At the PBEsol (partly with r2SCAN force constants) + T-matrix and Boltzmann transport level, the Al vacancy in sapphire (Al2O3) (charge -3, no free-carrier scattering, 1e20 defects/cm³, 300 K, relaxation-time approximation) (remark: the same calculation in r2SCAN missed its lab check on dopants that give free carriers; the defect's scattering is probably a little low; the change in the bonds probably reaches beyond the atoms calculated; a lower structure may have been missed; this charge state may not be the stable one) shows a phonon frequency (below which 50% of the heat is carried) of 3.8 THz and a phonon mean free path (below which 50% of the heat is carried) of 58 nm. According to PBEsol (partly with r2SCAN force constants) + T-matrix and Boltzmann transport, S_{P} in cubic AlP (charge +1, no free-carrier scattering, 1e20 defects/cm³, 300 K, relaxation-time approximation) (remark: the same calculation in r2SCAN missed its lab check on dopants that give free carriers; the defect's scattering is probably a little low) has a phonon frequency (below which 50% of the heat is carried) of 2.6 THz and a phonon mean free path (below which 50% of the heat is carried) of 310 nm. At the PBEsol (partly with r2SCAN force constants) + T-matrix and Boltzmann transport level, B_{Ge} in diamond-cubic Ge (charge -1, no free-carrier scattering, 1e20 defects/cm³, 300 K, relaxation-time approximation) (remark: the same calculation in r2SCAN missed its lab check on dopants that give free carriers; from a small supercell, whose images affect the defect strongly; the host's gap nearly or wholly closes in this functional) shows a phonon frequency (below which 50% of the heat is carried) of 1.1 THz and a phonon mean free path (below which 50% of the heat is carried) of 690 nm. At the HSE06 (partly with r2SCAN force constants) + T-matrix and Boltzmann transport level, P_{As} in zinc-blende AlAs (space group F-43m) (neutral, 1e20 defects/cm³, 300 K, relaxation-time approximation) (remark: the same calculation in r2SCAN missed its lab check) shows a phonon frequency (below which 50% of the heat is carried) of 2.0 THz and a phonon mean free path (below which 50% of the heat is carried) of 370 nm. At the PBEsol (partly with r2SCAN force constants) + T-matrix and Boltzmann transport level, Cl_{P} in zinc-blende GaP (space group F-43m) (charge +2, no free-carrier scattering, 1e20 defects/cm³, 300 K, relaxation-time approximation) (remark: the same calculation in r2SCAN missed its lab check on dopants that give free carriers; the defect's scattering is probably a little low) shows a phonon frequency (below which 50% of the heat is carried) of 1.3 THz and a phonon mean free path (below which 50% of the heat is carried) of 590 nm. According to PBEsol (partly with r2SCAN force constants) + T-matrix and Boltzmann transport, In_{C} in 4H-SiC (space group P6_3mc) (4H polytype, hexagonal (h) C site, charge +1, 2 unpaired electrons, no free-carrier scattering, 1e20 defects/cm³, 300 K, relaxation-time approximation) (remark: the same calculation in r2SCAN missed its lab check on dopants that give free carriers; the defect's scattering is probably a little low; leaves out scattering by the defect's spin or reorientation; from a small supercell, whose images affect the defect strongly; sensitive to a small gap between the defect's levels) has a phonon frequency (below which 50% of the heat is carried) of 3.7 THz and a phonon mean free path (below which 50% of the heat is carried) of 210 nm. According to r2SCAN + T-matrix and Boltzmann transport, B_{Ga} in zinc-blende GaAs (space group F-43m) (neutral, 1e20 defects/cm³, 300 K, relaxation-time approximation) (remark: this method missed its lab check) has a phonon frequency (below which 50% of the heat is carried) of 1.5 THz and a phonon mean free path (below which 50% of the heat is carried) of 260 nm. At the PBEsol (partly with r2SCAN force constants) + T-matrix and Boltzmann transport level, Rh on In's site in bixbyite In2O3 (space group Ia-3) (S6-symmetric In site, neutral, 1e20 defects/cm³, 300 K, relaxation-time approximation) (remark: the same calculation in r2SCAN missed its lab check) shows a phonon frequency (below which 50% of the heat is carried) of 1.5 THz and a phonon mean free path (below which 50% of the heat is carried) of 120 nm. According to r2SCAN + T-matrix and Boltzmann transport, Co_{Al} in w-AlN (charge -1, 3 unpaired electrons, no free-carrier scattering, 1e20 defects/cm³, 300 K, relaxation-time approximation) (remark: this method missed its lab check on dopants that give free carriers; the defect's scattering is probably a little low; leaves out scattering by the defect's spin or reorientation) has a phonon frequency (below which 50% of the heat is carried) of 3.3 THz and a phonon mean free path (below which 50% of the heat is carried) of 540 nm. At the PBEsol (partly with r2SCAN force constants) + T-matrix and Boltzmann transport level, Ca_{In} in zinc-blende InP (charge -1, no free-carrier scattering, 1e20 defects/cm³, 300 K, relaxation-time approximation) (remark: the same calculation in r2SCAN missed its lab check on dopants that give free carriers; the defect's scattering is probably a little low) shows a phonon frequency (below which 50% of the heat is carried) of 0.96 THz and a phonon mean free path (below which 50% of the heat is carried) of 270 nm. According to r2SCAN + T-matrix and Boltzmann transport, W_{Sn} in tetragonal rutile SnO2 (charge +2, no free-carrier scattering, 1e20 defects/cm³, 300 K, relaxation-time approximation) (remark: this method missed its lab check on dopants that give free carriers; the defect's scattering is probably a little low; the change in the bonds probably reaches beyond the atoms calculated) has a phonon frequency (below which 50% of the heat is carried) of 2.6 THz and a phonon mean free path (below which 50% of the heat is carried) of 68 nm. According to HSE06 (partly with r2SCAN force constants) + T-matrix and Boltzmann transport, Cu_{i} in zinc-blende InAs (space group F-43m) (charge +1, no free-carrier scattering, 1e20 defects/cm³, 300 K, relaxation-time approximation) (remark: the same calculation in r2SCAN missed its lab check on dopants that give free carriers; the defect's scattering is probably a little low; rough, as an atom is too loosely held to be harmonic) has a phonon frequency (below which 50% of the heat is carried) of 1.0 THz and a phonon mean free path (below which 50% of the heat is carried) of 350 nm. At the HSE06 (partly with r2SCAN force constants) + T-matrix and Boltzmann transport level, Ru_{Si} in Si-I (neutral, 1e20 defects/cm³, 300 K, relaxation-time approximation) (remark: the same calculation in r2SCAN missed its lab check; from a small supercell, whose images affect the defect strongly) shows a phonon frequency (below which 50% of the heat is carried) of 1.5 THz and a phonon mean free path (below which 50% of the heat is carried) of 1400 nm. At the r2SCAN + T-matrix and Boltzmann transport level, Fe_{Hf} in monoclinic HfO2 (charge -1, 5 unpaired electrons, no free-carrier scattering, 1e20 defects/cm³, 300 K, relaxation-time approximation) (remark: this method missed its lab check on dopants that give free carriers; the defect's scattering is probably a little low; leaves out scattering by the defect's spin or reorientation; the host's anharmonic force constants fit less well than usual) shows a phonon frequency (below which 50% of the heat is carried) of 2.2 THz and a phonon mean free path (below which 50% of the heat is carried) of 36 nm. At the PBEsol (partly with r2SCAN force constants) + T-matrix and Boltzmann transport level, F_{O} in rock-salt MgO (charge +1, no free-carrier scattering, 1e20 defects/cm³, 300 K, relaxation-time approximation) (remark: the same calculation in r2SCAN missed its lab check on dopants that give free carriers; the defect's scattering is probably a little low) shows a phonon frequency (below which 50% of the heat is carried) of 6.1 THz and a phonon mean free path (below which 50% of the heat is carried) of 35 nm. According to HSE06 (partly with r2SCAN force constants) + T-matrix and Boltzmann transport, O_{i} in β-Si3N4 (neutral, 1e20 defects/cm³, 300 K, relaxation-time approximation) (remark: the same calculation in r2SCAN missed its lab check; this method makes the pure crystal's conductivity far too high) has a phonon frequency (below which 50% of the heat is carried) of 3.8 THz and a phonon mean free path (below which 50% of the heat is carried) of 390 nm.